c-Si, N–Zn complex (N_Si–Zn_Si), charge 0, spin 1/2, about Cs symmetry, nucleus: Si with 4 Si at 2.36 to 2.37 Å, 3.85 Å from the atom with the most spin, mean of 2 alike by HSE06 (remark: the isotropic part lacks core polarization) -> ²⁹Si A-tensor principal component of least magnitude -3.92 MHz, median-magnitude eigenvalue of A(²⁹Si) -3.98 MHz, ²⁹Si principal hyperfine coupling constant of largest magnitude -12.1 MHz